Calculated properties

Crystal; Space group; System; Method; Remark; Result
Ni3Mo; P63/mmc, no. 194; W at the Mo position (WMo), substituted fraction x = 1/6; HSE06 hybrid DFT; -; substitution energy E_sub -0.08 eV
Al4CdAs4Se; R3m, no. 160; (11-20) surface, slab thickness = 4.0 Å; HSE06 hybrid DFT; -; computed min. direct gap 2.804 eV
beta-Po; -; (10-11) surface, slab thickness = 13.1 Å; DFT-LDA; doubtful; electron work function 4.75 eV
AgCo3; P-6m2, no. 187; -; HSE06 hybrid DFT; -; computed band-gap energy 0.00 eV
Ge4Si; I41/amd, no. 141; -; MACE-MPA-0 (machine-learned potential); -; average volume per atom 22.6 Å³/atom
Sc3BC3; P4/mmm, no. 123; (110) surface, slab thickness = 4.7 Å; DFT (PBEsol); -; electronic DOS in a window of about ±0.2 eV centered on the Fermi energy 0.142 states/eV per atom
AlLuMgO4; R3m, no. 160; neutral O vacancy defect (VO) (next to 1 Al), pure-element reservoirs, 28-atom supercell; DFT (PBEsol); -; defect formation enthalpy ΔHf 6.56 eV
In3GaP2Sb2; R3m; neutral Ga-on-In antisite (next to 4 P), 32-atom cell, from the pure elements; r2SCAN+D3(BJ); -; defect formation enthalpy ΔHf 0.14 eV